Ti₂Fe₃Sn in P3̄m1, trigonal by DFT-r2SCAN -> density ρ 7.31 g/cm³, decomposition energy (negative if stable) 71 meV per atom, cohesive energy 4.60 eV per atom, total DOS at the Fermi energy 0.64 per eV per atom